Calculated properties

Within r2SCAN, SnNi2Ba2P in Cmc2_1 is found to have a cell volume per atom of 25.9 Å³/atom.

Ga2Zn3Ni5 in R-3m was studied in r2SCAN, where its cell volume per atom equals 11.7 Å³/atom.